| Crystal | Space group | System | Functional | Remark | Result |
|---|---|---|---|---|---|
| Mn2Ni9Sb | P4/mmm | Si substituting for Sb, 1 in 4 | DFT-r2SCAN | - | electronic density of states near the Fermi level (within about 0.4 eV) 0.587 states/eV per atom; spin polarization ratio near the Fermi energy -28.34 %; total spin magnetic moment of the cell 47.69 μ_B; maximum local spin moment 3.655 μ_B |
| rhombohedral Ti₄V₃C₃N₄ | R3m | Sn atom occupying a Ti lattice site (site 1 of 4), 8.33% Sn-doped | DFT (LDA) | doubtful: the cells may differ in a second way, such as a distortion that only some of them made, so their differences needn't come from the stated change | electronic density of states near the Fermi level (within about 0.4 eV) 0.459 states/eV per atom |
| tetragonal MgTiPdIn | P4mm | - | r2SCAN+SOC | - | electronic density of states near the Fermi level (within about 0.4 eV) 0.729 states/eV per atom |
| tetragonal BaMg₂Ge₂ | I4/mmm | - | TASK | - | electronic density of states near the Fermi level (within about 0.4 eV) 0.132 states/eV per atom |
| SrRhCoSn2 | P4/nmm | - | HISS | - | electronic density of states near the Fermi level (within about 0.4 eV) 0.446 states/eV per atom |
| ZnW8N9 | R3m | close pair | DFT-HSE06 | doubtful: the average over energy may be far from the value at the Fermi level itself, and can even change the other way | electronic density of states near the Fermi level (within about 0.4 eV) 0.334 states/eV per atom |
| tetragonal ScMnS₂ | P4/mmm | - | MS-PBEl | - | electronic density of states near the Fermi level (within about 0.4 eV) 0.374 states/eV per atom; spin polarization ratio near the Fermi energy -53.64 %; maximum local spin moment 4.274 μ_B; mixing energy relative to ScS and MnS in the Fm-3m structure -16.30 meV atom⁻¹ |
| AlB2-type YB2 | P6/mmm | Nb substituting for Y, 1 in 18 | DFT-PBEsol | - | electronic density of states near the Fermi level (within about 0.4 eV) 0.331 states/eV per atom |
| tetragonal SrCaRh₂Ge₂ | P4mm | Cd atom occupying a Ca lattice site, sublattice concentration 1/4 | MS0 | - | electronic density of states near the Fermi level (within about 0.4 eV) 0.462 states/eV per atom |
| tetragonal Mg₅GaSn | P4/mmm | neutral Ga-on-Sn antisite defect, 28 atoms per supercell | optB88-vdW | - | electronic density of states near the Fermi level (within about 0.4 eV) 0.302 states/eV per atom |
| orthorhombic Ir₅Al | Cmmm | - | DFT (LDA) | - | electronic density of states near the Fermi level (within about 0.4 eV) 0.868 states/eV per atom |
| NiF5 | C2/c | - | rev-vdW-DF2 | - | electronic density of states near the Fermi level (within about 0.4 eV) 0.958 states/eV per atom; spin polarization ratio near the Fermi energy -45.05 %; maximum local spin moment 0.328 μ_B |